With r2SCAN, we obtain for NH<sub>4</sub>NaLi<sub>2</sub>Lu<sub>3</sub>Be<sub>2</sub>F<sub>17</sub> [R3, #146] an ε<sub>misfit</sub> on GaN(0001) (best match with symmetry retained) of 0.2 %, a smallest commensurate supercell area on GaN(0001) with strain ≤ 2% of 26 Å², a lattice mismatch strain with GaN(0001) for the best simple match that retains symmetry of 0.2 % and an epitaxial strain on GaN(0001) (best simple match) of 0.2 %. With r2SCAN, we obtain for CaHfO3 [R3c] an ε<sub>misfit</sub> on GaN(0001) (best match with symmetry retained) of 2.1 %, a smallest commensurate supercell area on GaN(0001) with strain ≤ 2% of 114 Å², a lattice mismatch strain with GaN(0001) for the best simple match that retains symmetry of 2.1 % and an epitaxial strain on GaN(0001) (best simple match) of 2.1 %. Calculations on yttrium scandate [R3c, #161] with r2SCAN yield an ε<sub>misfit</sub> on GaN(0001) (best match with symmetry retained) of 0.9 %, a smallest commensurate supercell area on GaN(0001) with strain ≤ 2% of 26 Å², a lattice mismatch strain with GaN(0001) for the best simple match that retains symmetry of 0.9 % and an epitaxial strain on GaN(0001) (best simple match) of 0.9 %. Calculations on NaSi<sub>5</sub>N<sub>7</sub> [P6<sub>3</sub>mc, #186] with r2SCAN yield an ε<sub>misfit</sub> on GaN(0001) (best match with symmetry retained) of 2.1 %, a smallest commensurate supercell area on GaN(0001) with strain ≤ 2% of 114 Å², a lattice mismatch strain with GaN(0001) for the best simple match that retains symmetry of 2.1 % and an epitaxial strain on GaN(0001) (best simple match) of 2.1 %. With r2SCAN, we obtain for Ni<sub>7</sub>Ta<sub>6</sub> [R-3m, #166] an ε<sub>misfit</sub> on GaN(0001) (best match with symmetry retained) of 14.2 %, a smallest commensurate supercell area on GaN(0001) with strain ≤ 2% of 61 Å², a lattice mismatch strain with GaN(0001) for the best simple match that retains symmetry of 14.2 % and an epitaxial strain on GaN(0001) (best simple match) of 14.2 %. Calculations on ordered Ge<sub>0.125</sub>Si<sub>0.875</sub>N<sub>2</sub> [R-3, #148] with r2SCAN yield an ε<sub>misfit</sub> on GaN(0001) (best match with symmetry retained) of 0.7 %, a smallest commensurate supercell area on GaN(0001) with strain ≤ 2% of 35 Å², a lattice mismatch strain with GaN(0001) for the best simple match that retains symmetry of 0.7 % and an epitaxial strain on GaN(0001) (best simple match) of 0.7 %. Calculations on Cr<sub>4</sub>Mn<sub>3</sub>Zn<sub>2</sub>GeSe<sub>3</sub>S<sub>5</sub> [P31m, #157] with r2SCAN yield an ε<sub>misfit</sub> on GaN(0001) (best match with symmetry retained) of 0.2 %, a smallest commensurate supercell area on GaN(0001) with strain ≤ 2% of 35 Å², a lattice mismatch strain with GaN(0001) for the best simple match that retains symmetry of 0.2 % and an epitaxial strain on GaN(0001) (best simple match) of 0.2 %. Calculations on strontium hexagallate [P6<sub>3</sub>/mmc, #194] with r2SCAN yield an ε<sub>misfit</sub> on GaN(0001) (best match with symmetry retained) of 4.9 %, a smallest commensurate supercell area on GaN(0001) with strain ≤ 2% of 114 Å², a lattice mismatch strain with GaN(0001) for the best simple match that retains symmetry of 4.9 % and an epitaxial strain on GaN(0001) (best simple match) of 4.9 %. Calculations on NiTaB [P-3m1, #164] with r2SCAN yield an ε<sub>misfit</sub> on GaN(0001) (best match with symmetry retained) of 5.5 %, a smallest commensurate supercell area on GaN(0001) with strain ≤ 2% of 105 Å², a lattice mismatch strain with GaN(0001) for the best simple match that retains symmetry of 5.5 % and an epitaxial strain on GaN(0001) (best simple match) of 5.5 %. Calculations on KTaO3 [Pm-3m] with r2SCAN yield an ε<sub>misfit</sub> on GaN(0001) (best match with symmetry retained) of 2.3 %, a smallest commensurate supercell area on GaN(0001) with strain ≤ 2% of 114 Å², a lattice mismatch strain with GaN(0001) for the best simple match that retains symmetry of 2.3 % and an epitaxial strain on GaN(0001) (best simple match) of 2.3 %.